{"compound": "Cs3AuTe2", "space_group": "R-3c", "method": "r²SCAN+rVV10", "magnitude of the Au quadrupole coupling constant [MHz]": 668, "frequency of the uppermost Au NQR line [MHz]": 334}
{"compound": "Sc₂IrPt", "space_group": "P4/mmm, No. 123", "method": "r2SCAN", "magnitude of the Ir quadrupole coupling constant [MHz]": 202, "frequency of the uppermost Ir NQR line [MHz]": 101, "EFG Vzz (Pt) [×10²¹ V/m²]": 1.27, "η of the EFG at Pt": 0.00}